Task: estimate the r2SCAN result for diffusion of the pair of substitutional Mg and a vacancy on Si sites along the (112)[1-10] symmetric tilt grain boundary in C11b WSi2 (remark: not checked against measurements).
Answer: segregation energy of the defect from the WSi<sub>2</sub> lattice interior (negative = trapped at the boundary) -2.07 eV